Computed values

## Pb2CuO2Br (R-3m, #166)
MACE-MPA-0 (machine-learned potential) results
remark: without LO-TO splitting
highest optical phonon frequency at Γ: 631 cm⁻¹